Simulation summary

GaAs(110) with Ga–OH and As–H termination, one ligand per top-layer atom, etch step *Ga + *OH + HF(g) + NH3(g) → *Ga-F + H2O(g) + NH3(g) (HF turning OH into H2O, with NH3 as the proton's relay), A = 1.35 nm² per surface cell; RPBE//r2SCAN+rVV10 (remark: not checked against measurements; the surface is metastable, as it has a lower form); co-adsorption energy of both molecules before reaction (negative if bound): -0.69 eV; ΔE_rxn (separated reactants → separated products): -0.45 eV; final-state energy before desorption, relative to the separated reactants: -0.60 eV; ΔE_des for both gaseous products: 0.15 eV
otherwise H-passivated Si(110) surface, reaction F* + H* → HF(g) (recombinative desorption) at two top atoms that face each other across a trough (Ge-F and Ge-H), lateral cell area of 1.25 nm²; transition-state theory on HSE06-D3(BJ)//r2SCAN+rVV10 (remark: r2SCAN+rVV10 missed its lab check on barriers; the products lie above the transition state); common logarithm of the reaction rate constant over the barrier (s⁻¹) at T = 400 °C: 0.0; common logarithm of the reaction rate constant over the barrier (s⁻¹) at T = 600 °C: 3.3; common logarithm of the reaction rate constant over the barrier (s⁻¹) at T = 800 °C: 5.3; common logarithm of the reaction rate constant over the barrier (s⁻¹) at T = 1000 °C: 6.7
gaseous WCl5(OSiMe3), name: pentachloro(trimethylsiloxo)tungsten; ωB97X-D3(BJ); stockholder (Hirshfeld) charge on W: 0.64 e; Hirshfeld q_min(Cl): -0.14 e; most positive chlorine Hirshfeld atomic charge: -0.12 e; Hirshfeld q(OSiMe3): 0.04 e
4H-SiC (P63mc), F on C's site, 4H polytype, hexagonal (h) C site, charge -1, F relaxed off the site; HSE06 (partly with r2SCAN force constants) + T-matrix (remark: not checked against measurements; the defect's scattering is probably a little low; a charged defect's resonance can depend on the cell's size; from a small supercell, whose images affect the defect strongly); f_res,min from the phonon scattering phase shifts, sharp or broad resonance: 4.7 THz
gaseous PtH(GeH3)(CH3)2(CO); ωB97X-D3(BJ) (remark: a species has a lower, rearranged form); electric dipole moment: 1.58 D
bare Ru(0001) surface, ordered monolayer of the carboxylic acid C19H38O2 (R-COOH → RCOO* + ½ H2, R = octadecyl), 3.97 molecules per square nanometre, with 1 in the computational cell; BEEF-vdW on rev-vdW-DF2 geometries (remark: this kind of calculation missed its lab check; such changes were mostly too negative); work function difference (coated minus uncoated): -1.53 eV
wurtzite aluminum nitride, Ti_{Al}-Li_{Al}, charge -2, spin 1/2, about Cs symmetry, nucleus: Al with 4 N at 1.83 to 1.90 Å, 2.95 Å from the atom with the most spin, mean of 2 alike; PBEsol on HSE06 geometries; ²⁷Al quadrupolar coupling constant: -5.93 MHz; atomic spin population (Voronoi partitioning): 0.009 electrons
amorphous SiO2 with 4.1 OH per nm², band of the N-C stretch of CH3 bonded to N (mixed with the C-C stretch of CH3 bonded to C; the lower in wavenumber of 2 such; 2 modes per cell) at the reacting site before the step O-H* + O-Hf(NEtMe)3* → (O)2Hf(NEtMe)2* + HNEtMe (earlier: Hf(NEtMe)4 binds at O-H and loses NEtMe as HNEtMe), 1.5 nm² cell; r2SCAN+rVV10 (remark: one small patch, and a learned potential made the glass); relative contribution of the named vibration to the band: 36 %
monoclinic zirconium dioxide, Rh_{Zr}, charge 0, spin 1/2, about C1 symmetry, nucleus: Zr with 7 O at 2.06 to 2.28 Å, 3.41 Å from the atom with the most spin; r2SCAN on HSE06 geometries (remark: hardly checked against measurements for such a metal; the isotropic part lacks core polarization; in a test radical the isotropic part was over 25% off the all-electron value); ⁹¹Zr dipolar hyperfine term T (A∥ = a_iso + 2T): -0.93 MHz
wurtzite gallium nitride, F_{i}-F_{i}, charge -2, Cs symmetry, further mode above the host's phonon bands: the highest of 4, largest on an N with 4 Ga as neighbours; DFT-r2SCAN; wave number within the harmonic approximation: 825 cm⁻¹
diffusion of the pair of substitutional Si and a vacancy on Ta sites along the Σ7 (21-30) twin boundary in WC-type TaN; RPBE (remark: not checked against measurements; not relaxed in its magnetic state); energy change on moving the defect from bulk TaN to the boundary (negative if energetically favourable): -1.38 eV
β-silicon nitride, V_{N}-Ti_{Si}, N sublattice position coordinated by 3 Si atoms, mean separation 1.73 Å, total spin magnetization 1 μB (charge state 0), 0 μB (charge state -1); DD-r2SCAN (remark: such values missed their lab check); relaxation energy in charge state 0, from the equilibrium geometry of charge state -1: 0.90 eV; Huang–Rhys factor in charge state 0, starting from the geometry of charge state -1: 18; effective phonon frequency ħΩ for charge state 0 in the 0/-1 configuration coordinate diagram: 42 meV; relaxation energy in charge state -1, from the equilibrium geometry of charge state 0: 0.97 eV; Huang–Rhys factor in charge state -1, starting from the geometry of charge state 0: 18; effective phonon frequency ħΩ for charge state -1 in the 0/-1 configuration coordinate diagram: 48 meV
rutile tin dioxide, Tc_{Sn}, charge +1, spin 1, about C2h symmetry, nucleus: Sn with 6 O at 2.05 to 2.14 Å, 3.73 Å from the atom with the most spin, mean of 4 alike; PBEsol on HSE06 geometries (remark: the isotropic part lacks core polarization); isotropic component of the tin-119 hyperfine tensor: -79.6 MHz; axial component b of the tin-119 hyperfine tensor (A∥ = A_iso + 2b): -3.18 MHz
reaction NiCp2(g) + 3 SiH2I2(g) → NiSi2(s) + CpH(g) + 5/2 C2H4(g) + SiI2(g) + 2 I2(g); rev-vdW-DF2 (remark: this method missed its lab check, putting depositions too far uphill); electronic energy of reaction: 1.49 eV; reaction free energy at 200 °C with each gas at 1 bar: 0.10 eV; reaction free energy at 300 °C with each gas at 1 bar: -0.25 eV; reaction free energy at 400 °C with each gas at 1 bar: -0.58 eV
surface reaction MoO2Cl2_ads → MoOCl2_ads + O_ads on Mo(110) with 3.6 × 10¹⁴ cm⁻² of preadsorbed C2H5, lateral cell area: 1.12 nm²; harmonic transition-state theory on optB88-vdW//rev-vdW-DF2 (remark: the same calculation in rev-vdW-DF2 missed its lab check on clean surfaces' barriers; the layer rearranges into a higher form than its reference, and a lower one may exist; it may split as it lands; may be too fast, as any rise to the separated fragments isn't counted); lg(k_fwd/s⁻¹) at 200 °C: 11.6; lg(k_fwd/s⁻¹) at 300 °C: 11.7; lg(k_fwd/s⁻¹) at 400 °C: 11.9
HZO (Pc), Y_{Zr}-Y_{Hf}, polar orthorhombic phase, Hf and Zr in alternate (001) planes, charge -1, spin 1/2, about C1 symmetry, nucleus: O with 2 Hf at 2.05 to 2.28 Å and 1 Zr at 2.18 Å, 2.36 Å from the atom with the most spin; PBEsol on HSE06 geometries (remark: this charge is never the stable one); isotropic hyperfine interaction with the oxygen-17 nucleus: -22.7 MHz; ¹⁷O dipolar hyperfine coupling T (A∥ = a_iso + 2T): -42.2 MHz; quadrupolar coupling constant χ of oxygen-17: -3.95 MHz; atomic spin population (Voronoi partitioning): 0.272 electrons
baddeleyite-type hafnia, Si_{Hf}-Al_{Hf}, most favourable atomic arrangement for each defect charge; DFT-HSE06 (remark: not checked against measurements); lowest principal elastic dipole moment at charge -1 and E_F = E_v (positive sign: defect expands the lattice): -19.9 eV; middle of the three eigenvalues of the elastic dipole P, charge state q = -1, Fermi level pinned at the VBM, P > 0 for expansion: -7.5 eV; largest principal value of the elastic dipole tensor in charge state -1 with the Fermi level at the VBM (positive for lattice expansion): 3.5 eV
tetragonal dititanium nitride (P4_2/mnm), vacancy-mediated migration of chromium, on the Ti sublattice, in a pair with one Ti vacancy; DFT-r2SCAN (remark: not checked against measurements; activation energies built on it missed their lab check); barrier to migration parallel to the (001) plane: 2.33 eV; upper limit on the migration energy for diffusion in all three dimensions: 2.36 eV; energy of the highest solute–vacancy exchange transition state above the lowest-energy solute–vacancy pair: 2.24 eV
Co on W's site beside O on Se's site in free-standing monolayer 2H-WSe2; r2SCAN+rVV10+SOC (remark: such values missed their lab check); (0/+) CTL above the VBM: -0.05 eV; donor ionization energy (0/+): 1.46 eV; charge-state transition energy E(+1/0) on the absolute vacuum scale: -5.13 eV; acceptor ionization energy (-/0): 0.93 eV; (-/0) CTL below the CBM: 0.48 eV; charge-state transition energy E(0/-1) on the absolute vacuum scale: -4.16 eV
amorphous oxide of Ga and Zn in the atomic ratio 2:1, O atom (of a hydroxyl; neighbours Ga at 1.90 Å (which has 4 O), Zn at 2.11 Å (5 O), Zn at 2.14 Å (5 O); H at 1.000 Å; 1.0 Å from the defect) at interstitial H (charge +1; as a hydroxyl; nearest metals Ga at 2.3 Å, Zn at 2.4 Å, Ga at 2.5 Å, Ga at 2.5 Å and Zn at 2.6 Å); r2SCAN with half a core hole (remark: such values missed their lab check; a learned potential made the glass); ΔE_onset (O K-edge XAS, relative to the same atom without the defect): 2.12 eV; defect-induced shift of the same atom's O K-edge absorption centroid: 1.03 eV
Ge-O bond cleavage in GeH(SiH3)2-OH by OH⁻(aq), with GeH(SiH3)2-OH as a model cluster for SiGe, 3 additional explicit water molecules, 1 M etchant, associative mechanism; ωB97M-V/SMD//B3LYP-D4 (remark: this method missed its lab check); Gibbs free energy barrier at 25 °C (largest rise from the reactants or any preceding minimum): 36.9 kJ/mol; base-10 logarithm of the per-bond Eyring rate in s⁻¹ at 25 °C and an etchant concentration of 1 mol L⁻¹: 6.3; log10 of the bimolecular Eyring rate constant per bond (L mol⁻¹ s⁻¹, 25 °C, dilute limit): 6.3
sapphire (aluminum oxide), Cd_{Al}, charge +1, spin 1, about C3 symmetry, nucleus: Cd with 6 O at 2.04 to 2.15 Å, part of the defect, 2.15 Å from the atom with the most spin; DFT-HSE06; atomic spin population (Voronoi partitioning): 0.236 electrons; integrated s spin density inside the atomic PAW sphere: -0.038 electrons; atomic p spin population ρ_p (PAW sphere): -0.042 electrons; d-projected spin magnetization within the atom's PAW sphere: 0.302 electrons; f-projected spin magnetization within the atom's PAW sphere: 0.002 electrons
the aqueous equilibrium [Ge(H2O)4]²⁺ + F⁻ ⇌ [GeF(H2O)2]⁺ + 2 H2O; PBE0-D3(BJ)/SMD//B3LYP-D4 with no outer waters (remark: the same calculation in ωB97M-V/SMD missed its lab check; the method's mean absolute error on like measurements is 10.0 log units); log K for binding at 25 °C: 28.1
gas-phase conversion of ReF6 to Re(SiCl3)F5 via silylation by SiHCl3 with release of HF; ωB97X-D3(BJ); bond length r(Re–F) (reactant 1, reacting bond): 1.82 Å; Mayer bond order of the reacting Re-F bond in the first reactant: 1.07; first reactant's Hirshfeld charge on rhenium: 0.92 e; length of the reacting H–Si bond in the second reactant: 1.47 Å; MBO of the reacting H–Si bond in reactant 2: 0.94